Calculated properties

| compound | case | theory | remark | aluminum 2p3/2 core-electron binding energy shift (ΔCEBE) from the same level in the substrate [eV] |
|---|---|---|---|---|
| pristine (0001) facet of α-phase Al₂O₃ | surface Al atom (bonded to 5 O; 1.5 Å below the adsorbate-free surface's top heavy atom; one of 2 alike) beside the adsorbed product of the step HfCl3* → HfCl2* + Cl* (earlier: HfCl4 dissociates at its bond to Cl), coverage 0.73 per nm² | HSE06 ΔSCF on r2SCAN+rVV10 geometries | its lab check passed, but had no case like this; the product may have lower forms | 0.23 |